Computed values

According to DFT-PBEsol, BiOS<sub>2</sub>Sb (Cmc2<sub>1</sub>) has a ΔE<sub>f</sub> of -0.6 eV per atom.

According to DFT (LDA), Cu3Co4Ni5 (Pmm2) (remark: doubtful: it includes the strain energy of another functional's geometry) has a ΔE<sub>f</sub> of 0.1 eV per atom.

At the r2SCAN+rVV10 level, AcBa<sub>2</sub>Br<sub>2</sub>LaO<sub>4</sub> (Amm2) shows a volume of 24 Å^3/atom.

At the optB88-vdW level, NbPdSi (Pnma) (-2.4% biaxial strain in the (010) plane) shows a calculated bandgap energy of 0.0 eV.

According to DFT-r2SCAN, Ag<sub>2</sub>AuCu<sub>3</sub>Zn<sub>8</sub> (Pm) (at 10 GPa) (remark: doubtful: the cell's symmetry or starting geometry may have kept it from a lower structure) has a DOS within ~0.4 eV of E<sub>F</sub> of 0.208 states/eV per atom.

At the DFT-r2SCAN level, CsYMnCl6 (P-31c) shows a largest local spin magnetic moment μ<sub>spin</sub> of 4.535 Bohr magnetons and an energy relative to the ordered P312 structure of -0.054 meV per atom.

At the PET-MAD-S 1.6 (machine-learned potential) level, Pd3Sn4 (R-3m) shows a K<sub>0</sub> of 94 GPa.

According to DFT-r2SCAN, Fe<sub>6</sub>GeZn (P4/mmm) has a net magnetization of 1.8 μB per atom.

According to DFT-r2SCAN, CrNi<sub>3</sub> (Pmmm) (remark: doubtful) has a volume of 11 Å^3/atom.

According to r2SCAN+D3(BJ), Pt<sub>3</sub>S<sub>3</sub>Se<sub>2</sub>Te (P3m1) (-2% biaxial strain in the (0001) plane) has a DOS within ~0.2 eV of E<sub>F</sub> of 0.110 states/eV per atom, an E<sub>strained</sub> − E<sub>unstrained</sub> of 8.960 meV per atom and an average in-plane stress (tensile positive) of -3.556 GPa.

At the WC level, Cd3MgSSe3 (P3m1) shows a ΔE<sub>f</sub> of -0.8 eV per atom.

At the PBEsol+DMFT level, Co<sub>4</sub>Cu<sub>5</sub>Ni (P2/m) shows a highest long-lived on-site d-electron moment in the paramagnetic (PM) phase of 1.253 Bohr magnetons, a max. instantaneous d moment of 1.709 Bohr magnetons and a quasiparticle mass renormalization of 3.795.